First-principles data

LAK on r2SCAN geometries predicts that an O atom (bonded to 2 In, 1 Ga and 1 Zn at 1.86 to 2.30 Å) in amorphous InGaZnO4 (cooled at 270 K/ps) (defect-free, quenched sample 5) (remark: such values missed their lab check; a learned potential made the glass) has a ¹⁷O quadrupole coupling C_Q (eQV_zz/h) of -1.92 MHz.